Simulation summary

Sb2Se2Te, sheet, +2.25% uniaxial strain in its plane, at right angles to a shortest lattice vector, other dimensions held by r2SCAN+D4 -> ionization energy 5.70 eV
MoSe2, sheet, +2% uniaxial strain in its plane, at right angles to a shortest lattice vector by optB86b-vdW -> ionization energy 5.53 eV
Sb₂Te₃, two-dimensional (2D) nanosheet by r2SCAN+D4 -> ionization energy 4.88 eV
PbFI, two-dimensional (2D) nanosheet, isotropic in-plane strain of -0.75% by DFT-PBE -> ionization energy 6.53 eV
Sn₂SSe, two-dimensional (2D) nanosheet by AM05 -> ionization energy 4.46 eV
BiSb₃Se₂Te₄, two-dimensional (2D) nanosheet by r2SCAN+rVV10 -> ionization energy 5.13 eV
ZnMgSn₆O₈, two-dimensional (2D) nanosheet, isotropic in-plane strain of +4% by DFT-PBEsol (remark: doubtful) -> ionization energy 4.75 eV
MnBi2Te4, sheet by DFT-HSE06 -> ionization energy 5.40 eV
GaTe, two-dimensional (2D) nanosheet by DFT-HSE06 -> ionization energy 5.71 eV
HfSSe, sheet by DFT-PBE -> ionization energy 5.62 eV
HgGeTe2, sheet, -1.2% biaxial strain in its plane by RPBE (remark: doubtful) -> ionization energy 5.13 eV
Bi2Sb2SeTe5, sheet by DFT-PBEsol -> ionization energy 5.17 eV